{"compound": "ordered Zr0.5Ti0.5H2", "space_group": "No. 12", "method": "RPBE", "remark": "doubtful: it includes the strain energy of another functional's geometry", "ΔE_f [eV atom⁻¹]": -0.42}